DFT results

ωB97X-D3(BJ) predicts that gaseous OsMe2 (name: dimethylosmium) has an Os–C distance (center to ligand) of 2.001 angstrom and a C-Os-C bond angle of 120 degrees.